Computed values

We ran ωB97M(2)//PBE0-D3(BJ) on the gas-phase reaction MoBr → Mo + Br and found that its bond dissociation enthalpy at 298 K is 318.5 kJ/mol.